DFT (PBEsol) run on Ga2AlPAs2 (space group I-4m2), +3% (001) biaxial strain finished: calculated smallest valence-to-conduction band gap at the same k-point = 0.593 eV